According to HISS, BaHfSe3 (Cmcm) has a calculated bandgap energy of 1.28 eV.

At the GGA-PBEsol level, the tetragonal intermetallic Y2IrIn(110) surface (P4/mmm, #123) (12.1 Å film) shows a WF of 3.54 eV.

At the GGA-PBEsol level, Zr substituting for Sc in ScRhAu2 (I4/mmm) (1 in 9) shows a density of states within about 0.4 eV of the Fermi energy of 0.414 states/eV per atom.

According to r²SCAN, the (001) surface plane of tetragonal MoSn2O6 (molybdenum tin oxide) (P42/mnm, #136) (9.7 Å film) has a surface energy σ of 0.62 J/m².

According to r²SCAN, an Y_V center (site 1 of 3) in monoclinic Ba2V3O9 (barium vanadium oxide) (P21, #4) (1 in 6) (remark: doubtful) has a maximum local spin moment of 0.000 μ_B.

According to PET-OMat-S (machine-learned potential), monoclinic Cs2CdSbH (P21/m, #11) has a G_VRH of 5.70 GPa, a Hill Young's modulus E_H of 14.63 GPa, a ν_VRH of 0.283, a longitudinal wave velocity of the polycrystalline aggregate of 2.141 km/s, an isotropic aggregate V_S of 1.177 km/s and a Debye temperature Θ_D from the average sound velocity of 113.8 K.

At the GGA-PBEsol level, the (001) surface of MgLa2 (Cmcm) (8.6 Å film) (remark: doubtful: the cells may differ in a second way, such as a distortion that only some of them made, so their differences needn't come from the stated change) shows a density of states within about 0.2 eV of the Fermi energy of 1.522 states/eV per atom.

At the r²SCAN level, a neutral Ga vacancy in Ba5Au2Ga (I4/mcm) (32-atom cell, from the pure elements) shows an E_f of 1.16 eV.

According to HISS, the (11-20) surface plane of trigonal RbMgCrBr6 (rubidium magnesium chromium bromide) (P312, #149) (13.3 Å film) has a calculated bandgap energy of 2.99 eV.

According to r²SCAN, HfZrTi2N4 (P4/mmm) has a density of states within about 0.4 eV of the Fermi energy of 0.431 states/eV per atom.

According to GGA-PBEsol, a Cd_Zn center (site 5 of 7) in triclinic intermetallic MgHfZn11 (P-1, #2) (1 in 22) has a ΔE_sub of 0.35 eV.

At the GGA-PBEsol level, orthorhombic intermetallic Sc2Ni5Cu5 (Pmmm, #47) shows a density of states within about 0.4 eV of the Fermi energy of 0.727 states/eV per atom.